Cu diffusion along the coherent interface of Al(111) with Ti-terminated TiN(111), matched at 1:1 surface cells, rotated by 0°, TiN strained by -5.6% and -5.6% by RPBE (remark: the same calculation in r2SCAN missed its lab check; an idealized interface) → energy of the segregated solute minus that at its most stable site in bulk Al 0.01 eV
Mo3Si [Pm-3n], Cl trapped at a vacancy of Mo by PBEsol on rescaled r2SCAN geometries (remark: not checked against measurements) → base-10 logarithm of the number of vacancies per host atom needed to bind half of the chlorine atoms at 100 °C -80.8, base-10 logarithm of the number of vacancies per host atom needed to bind half of the chlorine atoms at 400 °C -45.0, base-10 logarithm of the number of vacancies per host atom needed to bind half of the chlorine atoms at 800 °C -28.4
Re6 cluster on Ta(110), lowest heaped or upright form by r2SCAN+rVV10 → shortest Re-Re distance in the cluster 2.38 Å, distance to the nearest surface Ta atom 2.44 Å, qB(cluster) -3.12 e, Hirshfeld-partitioned net spin moment on the supported cluster 0.0 Bohr magnetons, adhesion energy relative to the free cluster frozen in its supported geometry (positive = bound) 24.65 eV
the second transition state in the aqueous cleavage of the Si-H bond of SiH(SiH3)2-H (a cluster model of silicon) by water, 6 further explicit waters, in pure water, associative path; at this point: Si-H breaks and 2 H transfers by B3LYP-D4/C-PCM → internuclear distance of the scissile Si–H bond to the leaving group 1.841 Å, magnitude of the unstable-mode frequency 601 cm-1
Nb₄N₃ [I4/mmm], V in solid solution, rich limits set by the pure elements or spontaneous vacancies, ignoring other compounds by RPBE on r2SCAN geometries (remark: not checked against measurements) → Q_int (equilibrium, Nb-rich, from the most stable site) 7.28 eV, Q_int (equilibrium, N-rich, from the most stable site) 8.65 eV
Ce-substituted Pca2₁ HfO₂, 12.5% of cation sites, (001) film at -2% biaxial strain, one quasi-random Hf28Ce4O64 cell, single domain, axis 1 the long one and 3 along the polarization as counted from fluorite by DFT-PBEsol (remark: not checked against measurements) → piezoelectric strain coefficient d33,f of a clamped thin film, normal to the film plane -2.01 pm/V
Si-N cleavage reaction in silicon nitride wet etching by aqueous H₂F₃⁻ (model cluster Si(NH₂)(OH)₂-NHSiH₃), 3 further explicit waters, etchant at 1 mol/L, associative path by LC-ωPBE-D3(BJ)/SMD//B3LYP-D4 (remark: this method missed its lab check) → G(reactant complex) − G(separated reactants) at 25 °C 1.2 kJ/mol, ΔG_TS1 relative to the sum of the isolated reactants (Si–F bond making, T = 25 °C) 16.7 kJ/mol, Gibbs free energy at 25 °C of adduct intermediate Int1 referenced to the infinitely separated reactants -34.3 kJ/mol, free energy of the hydrogen-transfer transition state TS2 with respect to the isolated reactants at 25 °C -3.6 kJ/mol, relative free energy at 25 °C of the adduct formed as the second intermediate, with the sum of the isolated reactants set to zero -30.0 kJ/mol, Gibbs free energy of TS3 (Si-N bond cleavage) relative to the separated reactants at 25 °C 4.9 kJ/mol
RhAl (rhodium aluminide) [Pm3̄m], Ni atom occupying a Rh lattice site, rich limits set by the pure elements or spontaneous vacancies, ignoring other compounds by optB86b-vdW on r2SCAN geometries (remark: not checked against measurements) → heat of solution of bulk nickel at the Rh-rich limit 1.03 eV, heat of solution of bulk nickel at the Al-rich limit -0.70 eV
α-cristobalite SiO2(101) with 4.9 single silanols per nm², band of the O-H stretch of OH bonded to Hf and O (one mode per cell) at the reacting site after the step O-HfCl3* + H2O2 → O-HfCl2(OOH)* + HCl (earlier: HfCl4 binds at O-H and loses Cl as HCl), 1.6 nm² cell by r2SCAN+rVV10 (remark: the product may have lower forms) → average length of the stretching bonds 0.973 Å, Cartesian IFC between the bonded atoms in the bond direction 46.4 eV/Å²
reaction PtCl2(CO)2* + H* → PtCl(CO)2* + HCl* on Si-terminated PtSi(011) (axes b < a < c) precovered with 2.5 H per nm², 1.58 nm² cell by harmonic transition-state theory on rev-vdW-DF2 (remark: this method missed its lab check on clean surfaces' barriers; a pose with a barely broken bond is lower; an adsorbed state may be short-lived; it may split as it lands; the barrier may be too high, as the path starts above the reactants' lowest state; may be too fast, as any rise to the separated fragments isn't counted) → log10 of the forward rate constant in s⁻¹ at 200 °C, per site at unit coverages 2.7, log10 of the forward rate constant in s⁻¹ at 300 °C, per site at unit coverages 4.5, log10 of the forward rate constant in s⁻¹ at 400 °C, per site at unit coverages 5.7
the reaction SiI3N(C(CH3)(NCH3))(CH3)* → Me-amd* + SiI3* on Ni/Si-terminated NiSi(010) (axes b < a < c), Me-amd: N,N'-dimethylacetamidinate by r2SCAN+rVV10//rev-vdW-DF2 (remark: the same calculation in rev-vdW-DF2 missed its lab check; a lower, chelated state may have been missed; the path may rise further; only an estimate, as no saddle converged; further bonds break past the saddle) → Ea from the adsorbed reactant 0.49 eV
the reaction Ni(CH2CHCH2)(Cp)* → Ni(cyclo[CCHCHCHCH])(CH2CHCH2)* + H* on Ni-terminated δ-Ni2Si(100) (axes b < a < c) precovered with 5.7 CH3 per nm², 1.05 nm² cell by harmonic transition-state theory on RPBE//rev-vdW-DF2 (remark: the layer rearranges into a higher form than its reference, and a lower one may exist; the barrier may be too low, as DFT didn't follow the whole path; may be too fast, as any rise to the separated fragments isn't counted; the reactant is unbound in this method, so this means little) → base-10 logarithm of the forward reaction rate constant in s⁻¹ at 200 °C 4.6, base-10 logarithm of the forward reaction rate constant in s⁻¹ at 300 °C 6.0, base-10 logarithm of the forward reaction rate constant in s⁻¹ at 400 °C 7.0
amorphous In-Ga-Zn oxide (In:Ga:Zn = 1:3:2), Ga atom (bonded to 4 O; 3.28 Å from the defect) at an O vacancy (charge +2; the missing O was bonded to 2 Ga and 1 Zn; nearest metals Ga at 1.9 Å, Zn at 2.6 Å, Ga at 2.6 Å, Ga at 3.3 Å and Zn at 3.4 Å) by LAK on r2SCAN geometries (remark: such values missed their lab check; a learned potential made the glass) → C_Q(⁷¹Ga) -18.1 MHz
B1 magnesium oxide, Ti-H pair (Ti_Mg–Hᵢ), charge 0, spin 1/2, about Cs symmetry, nucleus: Mg with 1 H at 1.84 Å and 6 O at 2.09 to 2.26 Å, 2.87 Å from the atom with the most spin, mean of 2 alike by PBEsol on HSE06 geometries → magnesium-25 quadrupole coupling constant eQV_zz/h -2.72 MHz, Voronoi spin population of the atom 0.006 electrons
O vacancy near the interface of HfO2/SiO2 on Si(001) (model 2), 1.6 Å into the amorphous SiO2 from interface 3, the second interface of SiO2 with HfO2, at a site bonded to 1 Hf + 2 Si, Fermi level at the VBM of Si, against O2 molecules by DFT-r2SCAN (remark: one site in one model; the defect moves or rebonds away from this site; not converged with the cell's size; not checked against measurements) → defect formation energy in charge state +2 7.05 eV
WSi₂ (tungsten disilicide) [I4/mmm], K atom occupying a W lattice site by PBEsol on r2SCAN geometries (remark: not checked against measurements; may not be converged with the cell's size) → dissolution energy of K with elemental bulk K and W as reference states 7.70 eV
AlN(10-10), with one NH2 on each top Al and one H on each top N, reaction N-AlMeCl* + N → N-AlCl(CH2)* + NH (hydrogen abstraction by a radical; following N-H* + AlMe2Cl → N-AlMeCl* + CH4; the grafted Al is bonded to one N and one NH2 of the surface), 0.93 nm² cell by r2SCAN+rVV10 → μ_after − μ_before for the surface in this step (per cell, outward component, without any gaseous product) -0.11 e Å
interstitial H in amorphous In-Mg oxide (In:Mg = 5:1), charge -1, with H bonded to In at 1.90 Å, In at 1.97 Å, In at 2.29 Å, and 2.41 Å from the nearest O by DFT-r2SCAN (remark: a learned potential made the glass; this method's wavenumbers just missed their lab check) → highest-frequency H vibrational mode (harmonic) 1426 cm-1, Bader net charge on hydrogen -0.46 e
gas-phase oxidative addition of HF to the acetylacetonate complex Rh(C₂H₄)(acac), yielding the fluorine-bearing product RhH(C₂H₄)(acac)F, acac: acetylacetonate by r2SCAN-D4//ωB97X-D3(BJ) (remark: the same calculation in ωB97M-V missed its lab check on activation energies) → activation enthalpy at 298 K relative to the separated reactants on the singlet surface -28.4 kJ/mol
the reaction Co(tmeda)Cl2* → Co(CH3N(CH2)CH2CH2N(CH3)CH3)Cl2* + H* on Co/Si-terminated CoSi(100) precovered with 2.6 N(CH3)2 per nm², 1.56 nm² cell, tmeda: tetramethylethylenediamine by harmonic transition-state theory on RPBE//rev-vdW-DF2 (remark: an adsorbed state may be short-lived; the barrier may be far too high, as the path may not begin at the reactant's lowest pose; may be too fast, as any rise to the separated fragments isn't counted; the reactant is unbound in this method, so this means little) → base-10 logarithm of the forward reaction rate constant in s⁻¹ at 200 °C -3.4, base-10 logarithm of the forward reaction rate constant in s⁻¹ at 300 °C -0.5, base-10 logarithm of the forward reaction rate constant in s⁻¹ at 400 °C 1.6
surface reaction AlCl_ad → Al_ad + Cl_ad on the Al termination of NiAl(100) by harmonic transition-state theory on RPBE//rev-vdW-DF2 → base-10 logarithm of the forward reaction rate constant in s⁻¹ at 200 °C 4.0, base-10 logarithm of the forward reaction rate constant in s⁻¹ at 300 °C 5.5, base-10 logarithm of the forward reaction rate constant in s⁻¹ at 400 °C 6.5, log10 of the reverse reaction rate per site in s⁻¹ at unit coverages and 300 °C 5.7, common logarithm of the reaction probability per molecule striking the surface from the gas at 300 °C 0.0
adsorbed CH₃CHCHN(CH₃)CH₃ on Al-terminated Ni₂Al₃(101̄1) by rev-vdW-DF2 → minimum adsorbate–surface C–Al distance 2.06 Å, minimum adsorbate–surface N–Al distance 2.11 Å, maximum C-C bond length within the adsorbate 1.55 Å, maximum C-N bond length within the adsorbate 1.54 Å
ZnTe (zinc telluride) [F4̄3m], Zn vacancy defect, net spin 0 μB at charge 0 and 1 μB at charge -1 by DFT-HSE06 (remark: the spin is unsure; such values missed their lab check) → E(q = -1, Req of q = 0) − E(q = -1, Req of q = -1) 1.52 eV
excess oxygen atom in a-Ta₅₀N₃₂O₁₈, mean over cells, without zero-point energy by PBEsol on rescaled r2SCAN geometries (remark: not checked against measurements; the glass itself settled at a site, which makes this unsure; a most stable site has a host atom moved to another place, and a lower one may have been missed; the chain of hops may not join up in DFT; exchange with the host's own atoms wasn't searched, and may be easier; for H in metallic glasses such barriers are mostly above the measured ones; a learned potential made the glass) → diffusion activation energy 2.60 eV
Si(100)-(2×1), with one H on each dimer atom, then modified (added HF: 0.8 per nm²), recoil ejection of H from the surface, kick along the outward normal to the H atom, which has 1 H-Si bond to the surface and lies 0.01 Å below the highest atom, 1.18 nm² cell at 0 K by r2SCAN molecular dynamics (remark: not checked against measurements) → estimated outward kinetic energy of the ejected H atom after a recoil of 3.705 eV 0.09 eV, estimated outward kinetic energy of the ejected H atom after a recoil of 5.208 eV 1.64 eV
dissociation of adsorbed N₂H₄ into adsorbed NH₂NH and H on CH₂CHCH₂-precovered Rh(211) (2.8 CH₂CHCH₂ per nm²), 1.07 nm² cell by RPBE//rev-vdW-DF2 → Ea from the adsorbed reactant 0.78 eV, coverage-induced shift of the transition-state energy from its clean-surface value, both relative to the gas phase 0.71 eV
polar orthorhombic (Pca21) HfO2 with La on 3.12% of the cation sites, Y on 3.12% of the cation sites and compensating vacancies on 1.56% of the O sites, stress-free, one quasi-random Hf30LaYO63 cell, lowest unconstrained path found for polarization reversal in 32 formula units by r2SCAN+rVV10 (remark: not checked against measurements) → ferroelectric switching energy barrier 47.8 meV per formula unit
a Si vacancy near the interface of nitrided SiO2 on Si(110), 2.7 Å into the Si from interface 1, at a site bonded to 4 Si by HISS (remark: one site in one model; one charge is only metastable; the defect moves or rebonds away from this site; includes a wider rearrangement of the stack; its rebonding leaves an atom further out short of a bond; the same calculation in HSE06 missed its lab check) → trap energy ET − EV for the 0/-1 transition, referenced to the Si valence band 1.70 eV
gas-phase conversion of Ir(acac) into IrH(acac)(CH₃) by oxidative addition of CH₄, acac: acetylacetonate by r2SCAN-D4//ωB97X-D3(BJ) (remark: the same calculation in ωB97M-V missed its lab check on activation energies) → relative enthalpy ΔH of the singlet TS in step 2 of 2 at 298 K (separated reactants as zero) -86.3 kJ/mol
wurtzite gallium nitride, B-Be pair (B_Ga–Beᵢ), charge +2, Cs symmetry, local vibrational mode: the 13th highest of 13, mostly of atoms other than the defect's B and Be, in a phonon gap by DFT-r2SCAN → fraction of the mode's kinetic energy on one N atom 1.56 Å from the defect B atom 0.11, fraction of the mode's kinetic energy on one N atom 1.55 Å from the defect B atom 0.09, fraction of the mode's kinetic energy on one N atom 1.46 Å from the defect B atom 0.08, mode KE fraction on one nearby Ga 0.07, mode kinetic energy fraction on the defect B 0.06, mode kinetic energy fraction on the defect Be 0.04
amorphous indium gallium zinc oxide with an atomic ratio of In:Ga:Zn = 10:1:1, In atom (with a share of the trapped electrons; neighbours O at 2.14, 2.20, 2.22 and 2.35 Å; nearest metal In at 2.92 Å; 1.78 Å from the defect) at an O vacancy with one H 2.1 Å away (charge -1; as H on metal; the missing O was bonded to 3 In and 1 Zn; the metals nearest to the vacant site are In at 1.6 Å, In at 1.8 Å, Zn at 2.4 Å, In at 2.8 Å and In at 3.5 Å) by HSE06 on r2SCAN geometries (remark: such values missed their lab check, which had only other elements; a learned potential made the glass; it may ionize in a larger cell; metals trap two of the electrons, and in HSE06 such forms are almost never as stable as charge +1) → ¹¹⁵In C_Q -231 MHz, η (EFG) 0.43
In-Zn-O in the amorphous phase (In:Zn at. ratio 1:2), O atom (neighbours Zn at 1.89 Å (which has 4 O), Zn at 1.90 Å (4 O), In at 2.19 Å (5 O); 3.12 Å from the defect) at an O vacancy (charge 0; the missing O was bonded to 2 In and 2 Zn; nearest metals Zn at 1.5 Å, Zn at 1.6 Å, In at 2.3 Å, In at 2.6 Å and Zn at 2.9 Å) by LAK on r2SCAN geometries (remark: such values missed their lab check; a learned potential made the glass) → C_Q (e²qQ/h) of ¹⁷O 3.61 MHz, η (EFG) 0.08